Calculated properties

1. 4H-SiC, Co substituting for Si (Co_{Si}), 4H, Si(h) site, charge state -2, 3 unpaired electrons: PBEsol (partly with r2SCAN force constants) + T-matrix (remark: not checked against measurements; the defect's scattering is probably a little low; a weak resonance can come from the cell's size; leaves out scattering by the defect's spin or reorientation; from a small supercell, whose images affect the defect strongly) phonon frequency at the scattering resonance 5.5 THz